{"compound": "thermal ALD of Rh on Rh(111) using Rh(hfac)(CO)₂ followed by (CH₃)₂NNH₂", "system": "doses: 10 Pa for 2 s then 100 Pa for 10 s, with 5 s purges, hfac: hexafluoroacetylacetonate", "method": "a mean-field microkinetic model on optB88-vdW//rev-vdW-DF2 (worse than guessing on published processes)", "remark": "this model missed its lab check; the model has no sink for the precursor's carbon, so any that stays limits growth; no growth of Rh, with solid C favoured; that may be false, as this functional puts deposition too far uphill; a gap in growth may be false, as a full layer can jam in the model", "net Rh growth per cycle at 300 °C [atoms/nm²]": 0.00}